First-principles data

| formula | space group | method | formation enthalpy [eV per atom] | measured |
|---|---|---|---|---|
| Ba3Nb2MoO9 | P-3m1 | r2SCAN+U | -3.1 | - |
| Na5TlF8 | I-4 | r2SCAN meta-GGA | -2.7 | - |
| olivine-type beryllium aluminum oxide | - | r2SCAN meta-GGA | -3.2 | formation enthalpy = -2300.8 kJ/mol (chrysoberyl, 298.15 K) |
| CaY2O4 | Fd-3m | r2SCAN meta-GGA | -3.6 | - |
| Sm3MnGaS7 | P63 | r2SCAN meta-GGA | -1.9 | - |
| potassium yttrium pentafluoride | Pnma | r2SCAN meta-GGA | -3.8 | - |
| Na4SiO4 | P-1 | r2SCAN meta-GGA | -2.3 | formation enthalpy = -503.5 kcal/mol (298 K) |
| MoMn2P12 | C2/c | r2SCAN meta-GGA | -0.4 | - |
| ordered Mg0.5Cd0.5SnAs2 | I-4 | r2SCAN+rVV10 | -0.3 | - |
| YbRu2Si2 | I4/mmm | r2SCAN meta-GGA | -0.9 | - |
| BiRh3O6 | Cmmm | r2SCAN meta-GGA | -1.0 | - |
| La3BiO7 | Cmcm | r2SCAN meta-GGA | -2.9 | - |
| CaAl2C2 | P-3m1 | r2SCAN meta-GGA | -0.4 | - |
| In3HfF7 | Cm | r2SCAN+rVV10 | -2.8 | - |
| CsMgCl3 | P63/mmc | r2SCAN+rVV10 | -2.4 | - |
| Ti3O | P-31c | r2SCAN meta-GGA | -1.5 | - |